Calculated properties

crystal, space group, system, functional, remark, surface energy σ [J m-2]
rock-salt zinc(II) oxide, "Fm-3m, no. 225", "(001) surface plane, 12.8 Å thin film", GGA-PBEsol, -, 0.75
GdYN2, "P4/mmm, no. 123", "(110) surface plane, 9.8 Å thin film", GGA-PBEsol, -, 1.05
Li2GaAlO4, "C2/m, no. 12", "(010) surface plane, 7.1 Å thin film", PBE+D3(BJ), doubtful: it includes the strain energy of another functional's geometry, 2.17
SnSiO4, C2221, "(110) surface, 15.3 Å film", PBE+D3, doubtful: it includes the strain energy of another functional's geometry, 0.72
α-gallium(III) oxide, -, "(0001) surface plane, 11.2 Å thin film", GGA-PBE, doubtful: it includes the strain energy of another functional's geometry, 1.57
CsMgCl3, P63/mmc, "(10-10) surface, 6.2 Å film", PET-OMat-S (machine-learned potential), -, 0.08
SnGe2SeTe2, "P3m1, no. 156", "(11-20) surface plane, 6.3 Å thin film", GGA-PBE, doubtful: it includes the strain energy of another functional's geometry, 0.41
Fe2CoNi, "P4/mmm, no. 123", "(110) surface plane, 8.2 Å thin film", revPBE, doubtful: it includes the strain energy of another functional's geometry, 1.98